Simulation summary

| crystal | symmetry | system | functional | mean surface energy [J/m²] | mean tensile surface stress averaged over directions [N/m] |
|---|---|---|---|---|---|
| AgYb(100) slab | Pm$\bar{3}$m, #221 | terminated by Yb over Ag and, on the other side, terminated by Ag over Yb | DFT-r2SCAN | 1.00 | 0.5 |
| high-temperature V3O5 | C2/c | (10-1) surface, ending in O over V and, on the other side, ending in O over O and V | DFT-r2SCAN | 1.28 | -0.6 |
| Co$_{3}$W(10$\bar{1}$1) slab | P$\bar{6}$m2, #187 | terminated by Co over W and, on the other side, terminated by Co over Co and W | DFT-r2SCAN | 2.24 | 2.6 |
| S$_{3}$Sb$_{4}$Se$_{3}$(001) slab | Pmc2$_{1}$, #26 | terminated by S over Sb and, on the other side, terminated by Se over Sb | r²SCAN+rVV10 | 0.24 | 0.1 |
| Cl$_{4}$Na$_{2}$Ti(010) slab | Pbam, #55 | terminated by Na over Cl and, on the other side, terminated by Cl over Ti | r²SCAN+U | 0.31 | 0.1 |
| Hf$_{3}$In$_{2}$Zr$_{3}$(100) slab | Pmmm, #47 | terminated by Hf$_{2}$In$_{2}$ over HfZr$_{3}$ and, on the other side, terminated by HfZr$_{3}$ over Hf$_{2}$In$_{2}$ | DFT-r2SCAN | 1.80 | 2.3 |
| filled skutterudite Fe$_{4}$P$_{12}$Tb(211) slab | - | terminated by P over FeP$_{2}$ (out of Fe$_{2}$P$_{2}$) and P and, on the other side, terminated by P over Fe (out of Fe$_{2}$P$_{2}$), P, P and P | DFT-r2SCAN | 1.86 | 0.1 |
| LaNi2Sn2 | I4/mmm | (101) surface, ending in La over Ni and, on the other side, ending in Ni over Sn | DFT-r2SCAN | 1.15 | 0.3 |